Task: estimate the r²SCAN+rVV10 result for O2/α-quartz SiO2(0001), geminal silanol density 9.7 nm⁻² (0.70 intact molecules per nm²).
Answer: d_min(O_ads···Si_surf), nonbonded 3.39 Å and largest-magnitude change in O-O bond length on adsorption (signed) 0.000 Å

Q: What does r²SCAN+rVV10 give for MeOH adsorbed on Si(100)-(2×1), with one H on each dimer atom (0.85 intact molecules per nm²)?
A: The d_min(O_ads···Si_surf), nonbonded is 3.22 Å, the largest change in C-O bond length on adsorption is 0.004 Å, the largest change in O-H bond length on adsorption is 0.002 Å and the largest change in C-H bond length on adsorption is 0.000 Å.

Q: What does r²SCAN+rVV10 give for the H2O adsorption complex on Si0.5Ge0.5(100)-(2x1) at an hydrogen coverage of one atom per dimer atom (0.82 intact molecules per nm²) (remark: one random arrangement of the alloy)?
A: The d_min(O_ads···Si_surf), nonbonded is 3.29 Å and the largest change in O-H bond length on adsorption is 0.004 Å.